| Formula | Space group | Method | Hill shear modulus [GPa] | Aggregate Young's modulus Y (VRH) [GPa] | VRH Poisson's ratio | Longitudinal sound speed in the polycrystalline material [km/s] | v_t (polycrystal) [km/s] | Debye temperature Θ_D from the average sound velocity [K] |
|---|---|---|---|---|---|---|---|---|
| In₂BiSbO₈ | Immm, orthorhombic | PBEsol | 64.68 | 170.9 | 0.321 | 5.765 | 2.958 | 420.8 |